formula; space group; system; method; remark; transverse orbital magnetoresistance Δρ/ρ (averaged over three axes, with field times mean free path at 100 T nm) [%]; transverse orbital magnetoresistance Δρ/ρ (averaged over three axes, with field times mean free path at 1000 T nm) [%]; longitudinal orbital magnetoresistance Δρ/ρ (averaged over three axes, with field times mean free path at 100 T nm) [%]; longitudinal orbital magnetoresistance Δρ/ρ (averaged over three axes, with field times mean free path at 1000 T nm) [%]
orthorhombic NbSn2; No. 70; relaxed using the r2SCAN functional, a the shortest axis and c the longest; PBEsol + Boltzmann transport with a constant mean free path; not checked against measurements; 4.7; 96; 1.9; 26